First-principles data

compound  space group  theory  remark  result
TmBi2O4Cl  P4/mmm  DFT-r2SCAN  4f levels left out  energy above the convex hull 0.0 meV atom⁻¹; calculated density 8.68 g/cm^3; formation energy with SOC -2.177 eV/atom
Pu7GeCl12  R-3  r2SCAN+U  -  magnetic moment 2.00 μ_B/atom
TlCeCdTe3  Cmcm  r2SCAN+rVV10  -  d_NN(Cd–Te) 2.80 Å; d_NN(Ce–Te) 3.20 Å; d_NN(Tl–Te) 3.51 Å
Cs2LiAgF6  P-3m1  DFT-r2SCAN  -  avg. Bader charge (Cs) 0.94 e; avg. Bader charge (Li) 0.91 e; avg. Bader charge (Ag) 1.50 e; avg. Bader charge (F) -0.71 e